Relaxed structures from a DFT study of SiH3SiH2 adsorbed on Mo(321) precovered with 7.2 Cl per nm²

They can include metastable forms and reference structures, such as a clean host or a free molecule. Learned potentials proposed many of the starting structures, and made any amorphous part.

A slab (Cl8H5Mo66Si2), relaxed in rev-vdW-DF2 with the first 30 atoms held:
81
Lattice="9.9571 0 0 -1.9914 11.1768 0 0 0 25" pbc="T T F"
Mo 0 0 6
Mo 7.966 1.863 6
Mo 5.974 3.726 6
Mo 3.983 5.588 6
Mo 1.991 7.451 6
Mo 0 9.314 6
Mo 2.987 0.532 6.841
Mo 0.996 2.395 6.841
Mo 8.961 4.258 6.841
Mo 6.97 6.121 6.841
Mo 4.978 7.983 6.841
Mo 2.987 9.846 6.841
Mo 5.974 1.065 7.683
Mo 3.983 2.927 7.683
Mo 1.991 4.79 7.683
Mo 0 6.653 7.683
Mo 7.966 8.516 7.683
Mo 5.974 10.379 7.683
Mo 8.961 1.597 8.525
Mo 6.97 3.46 8.525
Mo 4.978 5.322 8.525
Mo 2.987 7.185 8.525
Mo 0.996 9.048 8.525
Mo -0.996 10.911 8.525
Mo 3.983 0.266 9.366
Mo 1.991 2.129 9.366
Mo 0 3.992 9.366
Mo 7.966 5.854 9.366
Mo 5.974 7.717 9.366
Mo 3.983 9.58 9.366
Mo 6.972 0.787 10.234
Mo 4.998 2.648 10.214
Mo 3.022 4.526 10.212
Mo 1.016 6.383 10.18
Mo -1.01 8.268 10.185
Mo 6.967 10.125 10.25
Mo 4.024 6.936 11.02
Mo 2.031 8.776 11
Mo 0.033 1.292 11.091
Mo 7.982 3.165 11.057
Mo 6.028 5.036 11.062
Mo 0.022 10.65 11.101
Mo 1.027 3.707 11.845
Mo -0.962 5.579 11.829
Mo 3.003 1.843 11.909
Mo 7.011 7.429 11.894
Mo 5.021 9.317 11.916
Mo 3.018 11.17 11.917
Mo -0.009 7.912 12.62
Mo 4.005 4.21 12.673
Mo 2.069 6.137 12.707
Mo 5.996 2.328 12.801
Mo 7.971 0.484 12.851
Mo 7.947 9.748 12.868
Mo 9.024 3.024 13.376
Mo 5.037 6.655 13.51
Mo 0.953 10.29 13.473
Mo 6.971 4.784 13.598
Mo 3.031 8.55 13.551
Mo 1.034 1.114 13.749
Mo 3.941 1.571 14.309
Mo 2.003 3.661 14.293
Mo 0.076 5.272 14.255
Mo 7.993 7.091 14.295
Mo 6.002 8.944 14.459
Mo 3.794 10.77 14.479
Si 0.976 7.672 14.86
Cl 8.82 1.37 15.085
Si 3.152 5.941 15.073
Cl -0.88 10.304 15.143
Cl 5.845 3.102 15.242
H 4.861 6.035 15.225
H 3.05 9.121 15.243
H 3.039 4.395 15.626
Cl 1.863 2.036 16.041
Cl 8.298 5.09 15.975
H 0.965 7.971 16.332
Cl 4.462 0.33 16.404
Cl 7.262 8.03 16.393
Cl 5.271 10.264 16.371
H 2.943 6.479 16.457

A slab (Cl8H5Mo66Si2), relaxed in rev-vdW-DF2 with the first 30 atoms held:
81
Lattice="9.9571 0 0 -1.9914 11.1768 0 0 0 25" pbc="T T F"
Mo 0 0 6
Mo 7.966 1.863 6
Mo 5.974 3.726 6
Mo 3.983 5.588 6
Mo 1.991 7.451 6
Mo 0 9.314 6
Mo 2.987 0.532 6.841
Mo 0.996 2.395 6.841
Mo 8.961 4.258 6.841
Mo 6.97 6.121 6.841
Mo 4.978 7.983 6.841
Mo 2.987 9.846 6.841
Mo 5.974 1.065 7.683
Mo 3.983 2.927 7.683
Mo 1.991 4.79 7.683
Mo 0 6.653 7.683
Mo 7.966 8.516 7.683
Mo 5.974 10.379 7.683
Mo 8.961 1.597 8.525
Mo 6.97 3.46 8.525
Mo 4.978 5.322 8.525
Mo 2.987 7.185 8.525
Mo 0.996 9.048 8.525
Mo -0.996 10.911 8.525
Mo 3.983 0.266 9.366
Mo 1.991 2.129 9.366
Mo 0 3.992 9.366
Mo 7.966 5.854 9.366
Mo 5.974 7.717 9.366
Mo 3.983 9.58 9.366
Mo 6.976 0.791 10.244
Mo 4.998 2.643 10.214
Mo 3.019 4.53 10.211
Mo 1.02 6.384 10.177
Mo -1.007 8.278 10.178
Mo 6.968 10.133 10.242
Mo 4.015 6.924 11.02
Mo 2.033 8.775 11.01
Mo 0.034 1.296 11.098
Mo 7.993 3.163 11.061
Mo 6.028 5.027 11.055
Mo 0.025 10.654 11.103
Mo -0.956 5.586 11.792
Mo 5.014 0 11.93
Mo 3.01 1.837 11.908
Mo 1.024 3.735 11.869
Mo 7.007 7.44 11.852
Mo 5.026 9.313 11.919
Mo 0 7.91 12.606
Mo 4 4.179 12.674
Mo 5.995 2.32 12.821
Mo 2.026 6.128 12.77
Mo 7.95 9.757 12.848
Mo 7.979 0.472 12.861
Mo 9.033 3.11 13.405
Mo 6.957 4.813 13.516
Mo 5.029 6.636 13.474
Mo 0.957 10.305 13.494
Mo 3.044 8.554 13.555
Mo 1.016 1.109 13.737
Mo 8.004 7.03 14.216
Mo 2.042 3.644 14.257
Mo 3.94 1.544 14.355
Mo 6.01 8.906 14.433
Mo -0.032 5.29 14.454
Mo 3.859 10.758 14.491
Si 0.986 7.723 14.834
Cl 8.834 1.402 15.073
Si 3.191 5.925 15.066
Cl -0.932 10.281 15.149
Cl 6.013 3.215 15.237
H 4.883 5.985 15.188
H 3.051 9.123 15.253
H 3.019 4.395 15.627
Cl 1.955 1.988 16.007
Cl 7.204 7.697 16.347
H 0.939 7.925 16.316
Cl 4.632 0.422 16.431
H 2.962 6.472 16.443
Cl 5.369 10.188 16.376
Cl -0.204 4.931 16.718

A slab (Cl8H5Mo66Si2), relaxed in rev-vdW-DF2 with the first 30 atoms held:
81
Lattice="9.9571 0 0 -1.9914 11.1768 0 0 0 25" pbc="T T F"
Mo 0 0 6
Mo 7.966 1.863 6
Mo 5.974 3.726 6
Mo 3.983 5.588 6
Mo 1.991 7.451 6
Mo 0 9.314 6
Mo 2.987 0.532 6.841
Mo 0.996 2.395 6.841
Mo 8.961 4.258 6.841
Mo 6.97 6.121 6.841
Mo 4.978 7.983 6.841
Mo 2.987 9.846 6.841
Mo 5.974 1.065 7.683
Mo 3.983 2.927 7.683
Mo 1.991 4.79 7.683
Mo 0 6.653 7.683
Mo 7.966 8.516 7.683
Mo 5.974 10.379 7.683
Mo 8.961 1.597 8.525
Mo 6.97 3.46 8.525
Mo 4.978 5.322 8.525
Mo 2.987 7.185 8.525
Mo 0.996 9.048 8.525
Mo -0.996 10.911 8.525
Mo 3.983 0.266 9.366
Mo 1.991 2.129 9.366
Mo 0 3.992 9.366
Mo 7.966 5.854 9.366
Mo 5.974 7.717 9.366
Mo 3.983 9.58 9.366
Mo 6.982 0.818 10.227
Mo 4.996 2.679 10.236
Mo 3.007 4.519 10.205
Mo 1.027 6.383 10.199
Mo -0.991 8.273 10.181
Mo 6.973 10.124 10.226
Mo 2.038 8.776 11.005
Mo 0.028 1.315 11.115
Mo 7.995 3.171 11.103
Mo 6.001 5.039 11.061
Mo 4.039 6.894 11.064
Mo 0.031 10.636 11.063
Mo -0.963 5.59 11.792
Mo 3.003 1.859 11.896
Mo 1.008 3.712 11.906
Mo 6.992 7.452 11.909
Mo 5.01 9.349 11.87
Mo 3.01 11.172 11.854
Mo 2.061 6.086 12.707
Mo 0.022 7.91 12.659
Mo 7.962 0.435 12.818
Mo 5.994 2.299 12.82
Mo 3.99 4.182 12.829
Mo 7.979 9.738 12.803
Mo 0.967 1.095 13.548
Mo 8.954 3.036 13.53
Mo 7.005 4.849 13.516
Mo 5.015 6.816 13.497
Mo 2.982 8.5 13.495
Mo 0.995 10.342 13.465
Mo 3.835 1.48 14.292
Mo 0.111 5.356 14.274
Mo 8.046 7.181 14.266
Mo 3.929 10.874 14.327
Mo 2.027 3.464 14.398
Mo 5.88 8.965 14.468
Si 1.011 7.672 14.992
Cl 8.925 1.2 15.108
Cl 5.026 5.01 15.097
Cl -0.823 10.372 15.108
H 2.676 7.959 15.215
Cl 5.897 1.917 15.519
Cl 8.262 4.324 15.698
H 2.683 4.358 15.946
H 0.727 8.287 16.337
Cl 2.615 1.92 16.369
Si 1.55 5.373 16.358
Cl 7.215 7.977 16.366
Cl 4.702 9.934 16.428
H 2.533 6.378 16.888
H 0.883 4.785 17.566

A slab (Cl8H5Mo66Si2), relaxed in rev-vdW-DF2 with the first 30 atoms held:
81
Lattice="9.9571 0 0 -1.9914 11.1768 0 0 0 25" pbc="T T F"
Mo 0 0 6
Mo 7.966 1.863 6
Mo 5.974 3.726 6
Mo 3.983 5.588 6
Mo 1.991 7.451 6
Mo 0 9.314 6
Mo 2.987 0.532 6.841
Mo 0.996 2.395 6.841
Mo 8.961 4.258 6.841
Mo 6.97 6.121 6.841
Mo 4.978 7.983 6.841
Mo 2.987 9.846 6.841
Mo 5.974 1.065 7.683
Mo 3.983 2.927 7.683
Mo 1.991 4.79 7.683
Mo 0 6.653 7.683
Mo 7.966 8.516 7.683
Mo 5.974 10.379 7.683
Mo 8.961 1.597 8.525
Mo 6.97 3.46 8.525
Mo 4.978 5.322 8.525
Mo 2.987 7.185 8.525
Mo 0.996 9.048 8.525
Mo -0.996 10.911 8.525
Mo 3.983 0.266 9.366
Mo 1.991 2.129 9.366
Mo 0 3.992 9.366
Mo 7.966 5.854 9.366
Mo 5.974 7.717 9.366
Mo 3.983 9.58 9.366
Mo 6.972 0.816 10.225
Mo 4.993 2.671 10.232
Mo 3.018 4.514 10.21
Mo 1.026 6.38 10.203
Mo -0.985 8.262 10.167
Mo 6.97 10.127 10.219
Mo 2.032 8.775 11.005
Mo 0.018 10.639 11.04
Mo 0.026 1.32 11.088
Mo 7.99 3.169 11.11
Mo 6.012 5.028 11.076
Mo 4.041 6.894 11.062
Mo -0.955 5.59 11.798
Mo 3.023 1.845 11.906
Mo 1.01 3.696 11.905
Mo 6.995 7.449 11.889
Mo 5.003 9.351 11.866
Mo 2.988 11.165 11.882
Mo 2.069 6.095 12.692
Mo 0.017 7.963 12.675
Mo 7.99 9.775 12.722
Mo 7.988 0.441 12.799
Mo 4.016 4.187 12.825
Mo 5.995 2.264 12.862
Mo 8.959 2.998 13.533
Mo 7.033 4.848 13.535
Mo 5.056 6.825 13.494
Mo 3.011 8.454 13.491
Mo 0.999 10.323 13.49
Mo 0.996 1.009 13.595
Mo 8.075 7.222 14.244
Mo 3.787 1.498 14.33
Mo 1.992 3.513 14.306
Mo 0.08 5.362 14.279
Mo 5.974 9.03 14.437
Mo 3.902 10.784 14.366
Si 0.98 7.659 14.995
Cl 8.941 1.052 15.05
Cl 5.06 5.034 15.092
H 2.644 7.955 15.213
Cl 5.913 1.994 15.456
Cl 8.297 4.254 15.703
H 2.726 4.236 15.892
Cl 1.821 10.692 15.885
Cl 1.838 1.781 16.016
Si 1.616 5.313 16.302
Cl 7.532 8.281 16.296
H 0.727 8.21 16.369
Cl 4.94 9.985 16.436
H 2.632 6.307 16.782
H 0.975 4.754 17.538

A slab (Cl8H5Mo66Si2), relaxed in rev-vdW-DF2 with the first 30 atoms held:
81
Lattice="9.9571 0 0 -1.9914 11.1768 0 0 0 25" pbc="T T F"
Mo 0 0 6
Mo 7.966 1.863 6
Mo 5.974 3.726 6
Mo 3.983 5.588 6
Mo 1.991 7.451 6
Mo 0 9.314 6
Mo 2.987 0.532 6.841
Mo 0.996 2.395 6.841
Mo 8.961 4.258 6.841
Mo 6.97 6.121 6.841
Mo 4.978 7.983 6.841
Mo 2.987 9.846 6.841
Mo 5.974 1.065 7.683
Mo 3.983 2.927 7.683
Mo 1.991 4.79 7.683
Mo 0 6.653 7.683
Mo 7.966 8.516 7.683
Mo 5.974 10.379 7.683
Mo 8.961 1.597 8.525
Mo 6.97 3.46 8.525
Mo 4.978 5.322 8.525
Mo 2.987 7.185 8.525
Mo 0.996 9.048 8.525
Mo -0.996 10.911 8.525
Mo 3.983 0.266 9.366
Mo 1.991 2.129 9.366
Mo 0 3.992 9.366
Mo 7.966 5.854 9.366
Mo 5.974 7.717 9.366
Mo 3.983 9.58 9.366
Mo 6.975 0.807 10.189
Mo 4.986 2.677 10.197
Mo 3.001 4.553 10.219
Mo 1.022 6.4 10.243
Mo -0.965 8.242 10.219
Mo 6.989 10.1 10.219
Mo 0.038 1.315 10.991
Mo 7.975 3.185 10.992
Mo 6.003 5.062 11.077
Mo 4.015 6.918 11.134
Mo 2.035 8.757 11.086
Mo 0.037 10.603 11.064
Mo 4.974 0 11.863
Mo 2.995 1.882 11.863
Mo 1.027 3.721 11.863
Mo -0.953 5.587 11.888
Mo 6.992 7.459 11.925
Mo 5.007 9.32 11.877
Mo 7.972 0.469 12.675
Mo 7.979 9.828 12.735
Mo 6.017 2.322 12.756
Mo 4.05 4.181 12.771
Mo 2.033 6.006 12.854
Mo 0.003 7.896 12.855
Mo 8.935 2.904 13.381
Mo 6.977 4.801 13.432
Mo 0.964 0.993 13.505
Mo 1.065 10.46 13.481
Mo 5.039 6.777 13.568
Mo 3.059 8.588 13.614
Mo 3.813 1.591 14.3
Mo 4.117 10.986 14.29
Mo 1.885 3.388 14.357
Mo -0.184 5.177 14.354
Mo 8.023 7.161 14.384
Mo 6.03 9.146 14.417
H 8.569 1.911 14.891
H 0.853 0.091 15.127
Cl 5.095 4.847 15.053
Cl 1.023 8.705 15.149
Cl 5.945 2.04 15.352
Cl 1.996 5.618 15.433
Si -0.184 2.798 15.69
Cl 4.223 7.755 15.736
H 3.498 0.649 15.855
Si 1.905 1.267 15.873
Cl 7.75 8.775 16.164
Cl 5.327 10.64 16.346
Cl 8.614 5.814 16.424
H 9.272 2.475 17.066
H 1.638 0.757 17.253

A slab (Cl8Mo66), relaxed in rev-vdW-DF2 with the first 30 atoms held:
74
Lattice="9.9571 0 0 -1.9914 11.1768 0 0 0 25" pbc="T T F"
Mo 0 0 6
Mo 7.966 1.863 6
Mo 5.974 3.726 6
Mo 3.983 5.588 6
Mo 1.991 7.451 6
Mo 0 9.314 6
Mo 2.987 0.532 6.841
Mo 0.996 2.395 6.841
Mo 8.961 4.258 6.841
Mo 6.97 6.121 6.841
Mo 4.978 7.983 6.841
Mo 2.987 9.846 6.841
Mo 5.974 1.065 7.683
Mo 3.983 2.927 7.683
Mo 1.991 4.79 7.683
Mo 0 6.653 7.683
Mo 7.966 8.516 7.683
Mo 5.974 10.379 7.683
Mo 8.961 1.597 8.525
Mo 6.97 3.46 8.525
Mo 4.978 5.322 8.525
Mo 2.987 7.185 8.525
Mo 0.996 9.048 8.525
Mo -0.996 10.911 8.525
Mo 3.983 0.266 9.366
Mo 1.991 2.129 9.366
Mo 0 3.992 9.366
Mo 7.966 5.854 9.366
Mo 5.974 7.717 9.366
Mo 3.983 9.58 9.366
Mo 6.977 0.817 10.236
Mo 4.997 2.671 10.231
Mo 3.024 4.521 10.203
Mo 1.029 6.391 10.195
Mo -0.975 8.255 10.195
Mo 6.973 10.119 10.219
Mo 2.044 8.775 11.049
Mo 0.024 10.624 11.011
Mo 0.025 1.32 11.069
Mo 7.991 3.159 11.115
Mo 6.024 5.027 11.087
Mo 4.04 6.894 11.058
Mo 1.011 3.726 11.844
Mo -0.928 5.569 11.845
Mo 4.974 0.013 11.885
Mo 3.027 1.863 11.905
Mo 6.994 7.44 11.912
Mo 4.986 9.348 11.886
Mo 2.066 6.126 12.699
Mo 0.033 7.936 12.731
Mo 7.995 9.756 12.714
Mo 7.996 0.419 12.818
Mo 3.999 4.207 12.811
Mo 5.985 2.268 12.878
Mo 0.997 1.055 13.414
Mo 6.964 4.808 13.529
Mo 5.009 6.837 13.507
Mo 3.009 8.494 13.472
Mo 0.989 10.374 13.451
Mo 8.981 3.006 13.558
Mo 0.086 5.32 14.194
Mo 8.064 7.161 14.223
Mo 1.969 3.509 14.274
Mo 3.764 1.558 14.367
Mo 3.925 10.79 14.359
Mo 5.959 9.025 14.453
Cl 9.144 1.066 15.117
Cl 4.993 5.034 15.118
Cl 5.97 1.923 15.453
Cl 8.364 4.318 15.759
Cl 1.587 10.668 15.85
Cl 7.589 8.328 16.241
Cl 2.727 2.741 16.402
Cl 4.852 9.899 16.444
